Compound  Method  Remark  Ground-state spin multiplicity (2S+1)
gaseous Pt(OOH)F5  ωB97M-V//ωB97X-D3(BJ)  a species has a lower, rearranged form  3
gaseous Ru(NH2)2F3  ωB97M-V//ωB97X-D3(BJ)  -  2